compound; space group; system; theory; remark; result
Ba6Sb2I3Cl; C2/m; -; r2SCAN+rVV10; -; "dNN(Ba–Cl) 3.27 Å; dNN(Ba–Sb) 3.30 Å; dNN(Ba–I) 3.57 Å"
PaOBr; C2/m; -; r2SCAN+rVV10; -; "mdh* 13 m₀; hole effective density of states (Nv) at 300 K 1.1e+21 per cm³; separation of the two highest valence bands in the VBM spin channel 0.00 eV"
LaPt2Ga; Pnma; -; DFT (r2SCAN); -; N(EF) including spin-orbit coupling 0.38 per eV per atom
TiMo7; R-3m; -; DFT (r2SCAN); -; "bare intraband plasma frequency ħω_p 6.28 eV; smallest eigenvalue of the unscreened plasma frequency tensor 6.15 eV; first (lowest) plasmon energy 11.12 eV; plasmonic figure of merit −ε′/ε″ at 633 nm 0.10; solar energy absorption of an opaque layer 33 %; visible transmittance T_vis at a film thickness of 10 nm 15 %"
Y2Pt4Al3Si; P-4m2; -; DFT (r2SCAN); -; "interband imaginary permittivity ε″ at 3 eV 9.9; interband imaginary permittivity ε″ at 5 eV 8.3"
Mg6Pd16Si7; Fm-3m; -; DFT (r2SCAN); -; "average volume of magnesium atoms by Bader partitioning 6.1 Å3; average volume of palladium atoms by Bader partitioning 19.5 Å3; average volume of silicon atoms by Bader partitioning 12.4 Å3"
CdBi2; I4/mmm; -; r2SCAN+rVV10; -; density of states at the Fermi energy 0.44 per eV per atom
Ca2ZrSnN4; P2/m; -; DFT (r2SCAN); -; r2SCAN band gap without spin-orbit coupling 1.47 eV
CsRb2NpF6; C2/m; -; hybrid DFT (HSE06); -; calculated energy gap 2.09 eV
LuPt2Be; Cmcm; -; DFT (r2SCAN); -; "hyperbolic window width 0.00 eV; avg. Im ε_inter for λ from 800 to 2500 nm 35"
Fe6O7F5; C2; -; r2SCAN+U; -; "elastic shear modulus 63.5 GPa; Young modulus 164 GPa; Poisson's ratio ν 0.29; density 4.58 g/cm3; B 116 GPa; elastic anisotropy index Aᵁ 1.9"
TiNb4Al; P21/m; -; DFT (r2SCAN); -; "Ti 3d projected DOS at the Fermi level (states/eV per Ti atom) 0.95; Nb 4d projected DOS at the Fermi level (states/eV per Nb atom) 1.02; Al 3p projected DOS at the Fermi level (states/eV per Al atom) 0.40"
SrMgN; Cmcm; -; hybrid DFT (HSE06); -; calculated energy gap 0.00 eV
HfTiPd6; P4/mmm; -; DFT (r2SCAN); metallic, and in good metals electrons carry most of the heat; "Pugh ratio (K/G) 2.10; vl 5.22 km s⁻¹; speed of sound (transverse waves) 2.82 km s⁻¹; average sound velocity 3.14 km s⁻¹; Debye temperature TD 377 K; minimum phonon thermal conductivity 0.98 W m⁻¹ K⁻¹"
Ba4LaMn3O12; R-3m; -; r2SCAN+U; -; "plasma energy ħω_p 0.74 eV; √⟨v_F²⟩ 0.78 ×10⁵ m/s; figure of merit ρ0λ 79.3 ×10⁻¹⁶ Ω m²; lowest free-carrier plasma energy 0.57 eV; maximum plasma frequency 0.81 eV; resistivity × MFP along the best axis 67.9 ×10⁻¹⁶ Ω m²"
Rh6Cu5Sb; Cmmm; -; DFT (r2SCAN); -; "mean atoms-in-molecules (AIM) charge on Rh -0.31 e; mean atoms-in-molecules (AIM) charge on Cu 0.22 e; mean atoms-in-molecules (AIM) charge on Sb 0.75 e"
Ac3Nb2N5S2; I4/mmm; -; DFT (r2SCAN); -; "mean atoms-in-molecules (AIM) charge on Ac 2.10 e; mean atoms-in-molecules (AIM) charge on Nb 2.41 e; mean atoms-in-molecules (AIM) charge on N -1.67 e; mean atoms-in-molecules (AIM) charge on S -1.37 e"
Tl4AgPu3S8; R-3m; -; r2SCAN+rVV10; -; "plasma energy ħω_p 0.53 eV; √⟨v_F²⟩ 0.70 ×10⁵ m/s; figure of merit ρ0λ 152 ×10⁻¹⁶ Ω m²; lowest free-carrier plasma energy 0.48 eV; maximum plasma frequency 0.61 eV; resistivity × MFP along the best axis 139 ×10⁻¹⁶ Ω m²"
LuCoIr2B2; Cmmm; -; DFT (r2SCAN); -; "interband imaginary permittivity ε″ at 3 eV 14; interband imaginary permittivity ε″ at 5 eV 7.4"
AcCm3N4; Amm2; -; hybrid DFT (HSE06); -; calculated energy gap 0.00 eV
GdPt3; Pm-3m; 155Gd Mössbauer spectrum; DFT (r2SCAN); -; "gadolinium isomer shift δIS (rel. to source in SmPd3 matrix) 0.14 mm/s; Gd quadrupole coupling constant 0.00 mm/s"
TbPdAl; P-62m; -; DFT (r2SCAN); -; "dNN(Pd–Al) 2.64 Å; dNN(Tb–Pd) 2.95 Å"
Y3Pd4; R-3; -; DFT (r2SCAN); -; "mean atoms-in-molecules (AIM) charge on Y 1.71 e; mean atoms-in-molecules (AIM) charge on Pd -1.28 e"
Na3Mg2P5O16; P2/c; -; r2SCAN shifted to the HSE06 gap; -; "principal index of refraction at λ = 589 nm with vibration direction 25° from c 1.53; index of refraction for b-polarized light (589 nm) 1.53; refractive index at 589 nm in a direction 25° from the a axis 1.55"